First-principles data

- GaSF (No. 156): G0W0+BSE BSE refractive index at 589 nm 2.068
- rhombohedral perovskite AlBiO₃: G0W0+BSE BSE refractive index at 589 nm 2.518
- BaSr2Mg3O6 (C2), +4.5% shear strain between [100] and [010]: HSE06+BSE BSE refractive index at 589 nm 1.941
- GaBN₂ (No. 156), (0001)-plane biaxial strain: +1%: G0W0+BSE BSE refractive index at 589 nm 2.378
- SnCaCl₄ (No. 12), (100)-plane biaxial strain: +2.4%: HSE06+BSE BSE refractive index at 589 nm 2.207
- AlLuH₆ (No. 166), pressurized to 4 GPa: HSE06+BSE BSE refractive index at 589 nm 2.779
- zinc metagermanate (ZnGeO₃) (No. 167): HSE06+BSE BSE refractive index at 589 nm 2.082
- potassium niobium oxide (KNbO₃) (No. 38), pressurized to 10 GPa: HSE06+BSE BSE refractive index at 589 nm 2.435 [lab value: KNbO3 (Amm2) at ambient pressure: refractive index = 2.23]
- K2NiF4-type dicalcium germanate, (001)-plane biaxial strain: +0.75%: HSE06+BSE BSE refractive index at 589 nm 2.025
- ordered Sr₀.₅Ca₀.₅Y₂O₄ (No. 216), (001)-plane biaxial strain: -2.4%: HSE06+BSE BSE refractive index at 589 nm 1.988
- lanthanum(III) hydride (LaH₃) (No. 194): HSE06+BSE BSE refractive index at 589 nm 2.950
- LiInO₂ (No. 194): HSE06+BSE BSE refractive index at 589 nm 2.044